First-principles data

Q: What does rev-vdW-DF2 give for the band of the Si-O stretch of OH bonded to Hf and Si (one mode per cell) at the reacting site after the step Ge-O-H* + Hf(NMe2)4 → Ge-O-Hf(NMe2)3* + HNMe2 (earlier: GeCl4 binds at O-H and loses Cl as HCl, then H2O replaces the grafted group's Cl with OH, releasing HCl (three times)) on (101)-oriented alpha-cristobalite SiO₂ with 4.9 Q3 Si-OH surface sites per nm² (in-plane cell area of 1.6 nm²) (remark: such values missed their lab check in r2SCAN+rVV10; the product may have lower forms)?
A: The harmonic frequency is 849 cm-1.

Task: estimate the rev-vdW-DF2 result for the band of the wag of AsH2 bonded to Ge (one mode per cell) at the reacting site after the step AsH3(g) → AsH2* + H* (at the two atoms of one dimer (bare Ge and bare Ge)) on clean Si(001)-2×1, with its top two layers of Ge (in-plane cell area of 2.4 nm²) (remark: the product may have lower forms).
Answer: harmonic frequency 564 cm-1

Q: What does rev-vdW-DF2 give for the band of the N-H stretch of weakly hydrogen-bonded NH bonded to two Si (9 modes per cell) on β-Si3N4(0001) with 6.0 F and 6.0 NH per nm² (in-plane cell area of 1.5 nm²) (remark: such values missed their lab check in r2SCAN+rVV10)?
A: The intensity-weighted band centre (harmonic) is 3428 cm-1.